one added water molecule (whole or as two hydroxyls) in amorphous In-Ga oxide (In:Ga = 3:1), at a site beside a void where it rests at charge 0 as two hydroxyls, with O bonded to Ga at 1.95 Å, In at 2.14 Å, In at 2.30 Å, and O bonded to Ga at 1.88 Å, In at 2.24 Å; HSE06 (remark: a learned potential made the glass; not checked against measurements, and a related check on crystals missed; one site in one model; includes a lasting rearrangement of the glass); ΔE(molecule → 2 OH): -0.83 eV
polar orthorhombic (Pca21) HfO2 with Y on 12.5% of the cation sites and Nb on 12.5% of the cation sites, stress-free, one quasi-random Hf24Y4Nb4O64 cell, uniform polarization reversal through the tetragonal structure; HSE06 on r2SCAN+rVV10 geometries (remark: not checked against measurements); transition-state energy for polarization switching, relative to the initial polar state: 43.6 meV per formula unit
(10-11)-oriented Be surface (P6_3/mmc), 15.5 Å thick slab, relaxed (1×1) surface, cleaved between atomic layers 1.43 Å apart; r2SCAN; work function Φ: 5.07 eV [measured: Be (hcp, P63/mmc): work function 4.98 eV]
thermal ALD of Rh on Rh(111) from RhH(PF3)4, then N2H4, doses: 10 Pa for 2 s then 100 Pa for 10 s, with 5 s purges; a mean-field microkinetic model on r2SCAN+rVV10//rev-vdW-DF2 (worse than guessing on published processes) (remark: this model missed its lab check; the slab's lower magnetic state isn't used; self-limited growth, with solid Rh2P favoured; the precursor alone deposits more if its residues can form a compound; may be a numerical spike; growth that counts as self-limited may still rise with the dose); net per-cycle Rh growth at 300 °C: 1.4 atoms/nm²
NO adsorbed on Ir(211); RPBE//rev-vdW-DF2 (remark: the same calculation in rev-vdW-DF2 missed its lab check on binding energies); G_ads (harmonic), 10 Pa, 200 °C: -1.33 eV; G_ads (harmonic), 10 Pa, 300 °C: -1.09 eV; G_ads (harmonic), 10 Pa, 400 °C: -0.86 eV
B-Ta2O5 (C2/c), H on O's site, on the 8f site with 2 Ta neighbours at a mean 1.92 Å; r2SCAN with HSE06 band edges + a polaron self-interaction correction (remark: the host's gap is unsure; this method missed its lab check); (+/0) defect level above the top of the valence band: 4.20 eV; (+/0) defect level below the bottom of the conduction band: 0.54 eV
Ti (P63/mmc), Pd on Ti's site at the top of the slip by 1/3[-12-10] on (10-10); r2SCAN (remark: this method probably overstates the magnetism); nearest-neighbor distance of Pd on the site nearest the fault plane: 2.514 Å; distance between Pd and its closest neighboring atom, far from the fault: 2.835 Å
neutral Mg atom interacting with a neutral Si atom in vacuum, lowest electronic state found, relative to the separated-atom limit; scalar-relativistic Hartree-Fock (remark: not checked against measurements); energy relative to the separated atoms at R = 2.4 Å: -0.616 eV
6-atom molybdenum nucleus on α-cristobalite SiO2(101) bearing 4.9 single (non-geminal) silanols per nm², energetically best mounded or standing shape; r2SCAN+rVV10 (remark: may include a change of the surface itself); shortest intracluster Mo–Mo distance: 2.19 Å; nearest-neighbour distance to surface O: 2.25 Å; net Bader charge of the cluster: 0.23 e; Hirshfeld-partitioned net spin moment on the supported cluster: 0.0 μB; metal–support adhesion energy of the whole cluster, with the free cluster held in its adsorbed shape (positive if bound): 2.65 eV
Mo (Im-3m), interstitial Ar, most stable site, Ar next to 4 Mo, Ar taken from Ar gas; r2SCAN+rVV10 on rescaled r2SCAN geometries (remark: not checked against measurements); energy of solution ΔE_sol (ZPE not included): 12.80 eV; E_sol incl. r2SCAN ZPE: 12.87 eV
GaN (P6_3mc), hexagonal wurtzite, hydrostatic pressure held at 4 GPa, stretched along [2-1-10], other stresses kept at their hydrostatic values, stress and strain zeroed after pressurization; r2SCAN; lateral strain in the [0001] direction at 15% elongation: -2.9 %; lateral strain in the [0001] direction at 17.5% elongation: -3.5 %; lateral strain in the [0001] direction at 20% elongation: -4.1 %; lateral strain in the [0001] direction at 22.5% elongation: -4.7 %; lateral strain in the [0001] direction at 23.8% elongation: -5.1 %; lateral strain in the [0001] direction at 25% elongation: -5.4 %
clean Si(001)-2×1, strained by −1.5% in its plane, reaction Sn (second layer) + Si (top layer) → Sn (top layer) + Si (second layer) (direct exchange between the top two layers; the two bonded atoms swap places directly, with no adatom or vacancy to help), 2.29 nm² cell; r2SCAN+rVV10 (remark: a bare dimer is flat rather than buckled in some state); zero-point energy correction to the reaction energy: 0.01 eV
NiSi (Pnma), off-center Cl_Ni; r2SCAN + defect scattering theory (remark: not checked against measurements; a host atom left its site as it relaxed); direction-averaged residual resistivity per atomic percent in the dilute limit: 30.2 μΩ cm per at.%; a-axis residual resistivity per atomic percent in the dilute limit: 17.3 μΩ cm per at.%; b-axis residual resistivity per atomic percent in the dilute limit: 30.1 μΩ cm per at.%; c-axis residual resistivity per atomic percent in the dilute limit: 43.3 μΩ cm per at.%
Mo on Te's site beside a vacancy of Te across the layer in free-standing monolayer 2H-MoTe2; HSE06 (remark: not checked against measurements); formation energy when neutral (from bcc Mo and solid Te): 5.99 eV; E_f (q = 0, Mo-rich): 4.99 eV; E_f (q = 0, Te-rich): 6.99 eV
6.25% Si-substituted monoclinic HfO2, P21/c, with dopant layers occupying successive neighbouring cation planes perpendicular to c of the polar phase, fully relaxed Hf30Si2O64 supercell; r2SCAN (remark: not checked against measurements); energy relative to the polar orthorhombic Pca2_1 phase: -42.2 meV per formula unit
SiH3N(CH3)2 adsorbed on W(110); rev-vdW-DF2; shortest interfacial N–W bond, adsorbate N to surface W: 2.30 Å; shortest interfacial Si–W bond, adsorbate Si to surface W: 2.56 Å; shortest interfacial H–W bond, adsorbate H to surface W: 1.83 Å; intra-adsorbate C–N bond length: 1.48 Å; intra-adsorbate N–Si bond length: 1.86 Å; longest Si-H bond length in the adsorbate: 1.73 Å
polar orthorhombic (Pca21) Hf0.5Zr0.5O2 with Y on 3.12% of the cation sites and H on 1.56% of the anion sites, stress-free, one quasi-random Zr16Hf15YO63H cell, single domain, axis 1 the long one and 3 along the polarization as counted from fluorite; HSE06 (remark: not checked against measurements); elastic modulus C44: 92 GPa; elastic modulus C55: 84 GPa; elastic modulus C66: 124 GPa
gaseous RuF(CO)4, name: tetracarbonylfluororuthenium; ωB97M-V//ωB97X-D3(BJ); E(cation, optimized) − E(cation, neutral geometry): -0.47 eV; E(anion, optimized) − E(anion, neutral geometry): -0.61 eV
Y occupying one Hf site in a monoclinic HfO2(010) stack with Mo(110) top and bottom electrodes and extra O at an areal density of 5.6 nm⁻², 3.0 angstrom from the electrode's outer atomic plane at interface no. 1, inside monoclinic HfO2, bonding partners 7 O, 9.4×10¹³ per square centimetre; HSE06 (remark: one site in one model; includes another atom's leaving its site; another form of the defect shifts it differently; only its sign was checked against measurements); electron barrier shift (positive for an increase in effective work function): 0.04 eV
monoclinic HfO2 (P21/c), interstitial Li, charge +1, no free-carrier scattering, 1e20 defects/cm³, averaged over directions; PBEsol (partly with r2SCAN force constants) + T-matrix and Boltzmann transport (remark: the same calculation in r2SCAN missed its lab check on dopants that give free carriers; the defect's scattering is probably a little low; the host's anharmonic force constants fit less well than usual); reduction in lattice thermal conductivity at room temperature: 8.4 %; additional thermal resistivity at room temperature: 7.0 m K/kW
wurtzite AlN with Si on 8.33% of the cation sites and C on 8.33% of the anion sites, zero stress, one Al44Si4C4N44 special quasirandom structure (SQS); PBEsol; vL along c at constant D: 10.83 km s⁻¹
Mo cluster with 6 atoms on Ag(111), most stable structure located, not reacted with the substrate; RPBE (remark: the same calculation in r2SCAN+rVV10 missed its lab check; rests on an intact structure that is metastable against reacting with the surface); binding energy per atom relative to isolated adatoms (positive = bound): 2.10 eV; reaction energy for cluster(N) → cluster(N−1) + isolated adatom, all adsorbed: 2.58 eV; E_form per atom (vs. bulk metal): 2.11 eV; mean adsorption energy per atom relative to free atoms (positive = exothermic): 3.54 eV; fragmentation energy into adsorbed clusters of 4 and 2 atoms: 2.23 eV; fragmentation energy into adsorbed clusters of 3 and 3 atoms: 2.47 eV
SrTiO3 with the perovskite structure, (110) film clamped to the lattice of SrRuO3, space group Cc, pseudocubic axes a ≤ b, single domain at 0 K and fixed strain; r2SCAN+rVV10 with PBEsol's Born charges and ε∞ (remark: this method missed its lab check; functionals disagree on how polar it is; seems to include a switch that may be irreversible; the cell is polar, so this may be a frozen ferroelectric's response; its symmetry isn't settled; r2SCAN+rVV10 missed a lab check of how strain shifts anatase's soft mode; omits the quantum motion that keeps real SrTiO3 non-polar); change in out-of-plane polarization from 0 to 1 MV/cm, for the softer sign of the field: 35.76 μC/cm²; dielectric energy storage density under 1 MV/cm perpendicular to the film for the softer field sign: 5.66 J/cm³
amorphous 2:1:1 indium-gallium-zinc oxide, O atom (bonded to 1 In and 3 Ga; 2.83 Å from the defect) at an O vacancy (charge +2; the missing O was bonded to 2 Ga and 1 Zn; nearest metals Zn at 2.0 Å, Ga at 2.2 Å, Ga at 2.3 Å, Ga at 2.5 Å and Ga at 3.3 Å); r2SCAN (remark: not checked against measurements; a learned potential made the glass; without the cell's charged background, about 0.2 eV higher per unit of positive charge; with the core hole its sign may differ); initial-state ΔBE(O 1s) vs. the O mean in the defect-free film: 0.41 eV; initial-state ΔBE(O 1s) vs. the same atom without the defect: 0.38 eV